First-principles data

crystal & system & functional & remark & ⁹³Nb isotropic hyperfine coupling constant [MHz] \\
\hline
m-hafnium oxide & $\mathrm{Nb_{Hf}}$-$\mathrm{H_{i}}$ pair, charge -1, spin 1/2, about C1 symmetry, nucleus: Nb with 1 H at 1.76 Å and 7 O at 2.08 to 2.32 Å, part of the defect and with the most spin & PBEsol on HSE06 geometries & transition-metal guests' couplings missed their lab check; much of the isotropic part may be the PAW potential's error; the PAW potential put a test molecule's isotropic part far off; the orbital term is left out, and may be large & -184 \\
m-zirconia & $\mathrm{Nb_{Zr}}$-$\mathrm{F_{i}}$ pair, charge -2, spin 1, about C1 symmetry, nucleus: Nb with 7 O at 2.07 to 2.35 Å, part of the defect and with the most spin & PBEsol on HSE06 geometries & transition-metal guests' couplings missed their lab check; much of the isotropic part may be the PAW potential's error; the PAW potential put a test molecule's isotropic part far off; the orbital term is left out, and may be large & -115 \\